Calculated properties

With HSE06, we obtain for La2ZrO5 (space group Pnma) a calculated minimum vertical gap between the valence and conduction bands of 5.61 eV.